diamond cubic silicon (space group #227), zirconium in an interstitial position (Zr_i), most stable configuration of each charge state; DFT-r2SCAN (remark: the spin is unsure); defect relaxation volume for q = 0: 13.5 Å^3; slope of the defect formation energy versus biaxial strain in the (001) plane (tensile positive) for charge state 0: -103 meV/%; strain sensitivity of the defect formation energy under [110] uniaxial tensile stress, signed minimum over orientations (q = 0): -50 meV/%; highest slope of formation energy vs. tensile strain among defect orientations, uniaxial stress along [110], charge 0: -47 meV/%
gas-phase reaction MoOF → MoF + O; r2SCAN+rVV10//PBE0-D3(BJ) (remark: not checked against measurements); enthalpy of reaction at 298 K: 637.3 kJ mol⁻¹